## V_Si at the Rh/Si-terminated B20 RhSi(100) surface, without reconstruction, thermodynamically most stable termination
RPBE + transition-state theory with r2SCAN vibrations results
remark: the same calculation in r2SCAN missed its lab check on pure metals' adatoms
log10 D$_{slow}$ (defect diffusivity in cm²/s along the slower of two orthogonal surface axes, 300 °C): -14.2
log10 of the smaller surface mass-transport diffusivity δD (cm³/s) of two orthogonal in-plane directions, at 100 °C for a crystal of stoichiometric composition: -37.6
log10 of the smaller surface mass-transport diffusivity δD (cm³/s) of two orthogonal in-plane directions, at 300 °C for a crystal of stoichiometric composition: -28.0
log10 of the smaller surface mass-transport diffusivity δD (cm³/s) of two orthogonal in-plane directions, at 400 °C for a crystal of stoichiometric composition: -25.3

## individual Al atom on a free-standing 1H-TaS$_2$ monolayer in which O occupies one S site of the upper S plane, adsorbed from above, 48-atom sheet supercell
rev-vdW-DF2 results
E$_{vac}$ − E$_F$ on the atom's side: 5.89 eV

## OCCHCO/Co(0001)
RPBE//rev-vdW-DF2 results
remark: the same calculation in rev-vdW-DF2 missed its lab check
energy of formation from H$_2$O(g), CH$_4$(g) and H$_2$(g): 5.92 eV

## Σ17 [001] symmetric tilt grain boundary on the (410) plane of diamond-type Si
r2SCAN results
remark: not checked against measurements
work of separation relative to the crystal's relaxed free surfaces: 2.44 J/m^2
bulk W$_{sep}$ on the GB planes: 3.12 J/m^2

## amorphous InGaZnO_x (In/Ga/Zn molar ratio 3/1/2), O atom (bonded to 1 In, 1 Ga and 1 Zn; 3.30 Å from the defect) at an O vacancy holding one H (charge +1; as H on metal; the missing O was bonded to 3 In; nearest metals In at 2.0 Å, In at 2.3 Å, In at 2.5 Å, Zn at 3.6 Å and In at 3.7 Å)
HSE06 on r2SCAN geometries results
remark: such values missed their lab check; a learned potential made the glass
electric quadrupole coupling constant C_Q of the O-17 nucleus: 4.85 MHz

## aqueous Si(NHSiH$_3$)(OSiH$_3$)(OH)-NHSiH$_3$ + HF + H$_3$O⁺ reaction (Si–N cleavage, silicon oxynitride cluster model), reactants plus 3 explicit H2O, preformed etchant complex conc. 1 M, associative mechanism
r2SCAN-D4/SMD//B3LYP-D4 results
remark: this method missed its lab check
relative Gibbs energy of the pre-reactive complex (25 °C, separated reactants as zero): 14.0 kJ mol⁻¹
Gibbs free energy of the first transition state (Si-F bond formation and H transfer) relative to the separated reactants at 25 °C: 29.4 kJ mol⁻¹
relative free energy ΔG of the adduct IM1 at 25 °C (separated reactants taken as zero): -9.8 kJ mol⁻¹
ΔG of the second intermediate vs. separated reactants (adduct, 25 °C): -8.9 kJ mol⁻¹
Gibbs free energy of the second transition state (H transfer) relative to the separated reactants at 25 °C: -10.3 kJ mol⁻¹
ΔG(separated reactants → adduct IM3) at 25 °C: -26.8 kJ mol⁻¹

## CH2CH adsorbed on Ni(111)
rev-vdW-DF2 results
shortest adsorbate-to-substrate C–Ni bond distance: 1.89 Å
shortest adsorbate-to-substrate H–Ni bond distance: 1.77 Å
max. C-H bond length (adsorbate): 1.16 Å
intra-adsorbate C–C bond length: 1.42 Å

## 3R-MoS$_2$ [R3m], interstitial magnesium, Δμ$_i$ = 0 for all elements, relative to the elemental phases
HSE06 results
remark: a lower state may be missing; not checked against measurements
defect formation energy at mid-gap: -0.12 eV
defect charge state q (E$_F$ at midgap): 2 e
E$_f$(q = +2, E$_F$ = E$_{VBM}$): -1.46 eV
E$_f$(q = +1, E$_F$ = E$_{VBM}$): -0.46 eV
E$_f$(q = 0, E$_F$ = E$_{VBM}$): 0.72 eV